Simulation summary

Task: estimate the LDA result for ordered Zr₀.₅Ti₀.₅Te₀.₇₅SeS₀.₂₅ [#6] (remark: doubtful: it includes the strain energy of another functional's geometry).
Answer: energy of mixing from ZrTiSe2S2 and ZrTiTe2Se2 in the P2/m structure 8.361 meV/atom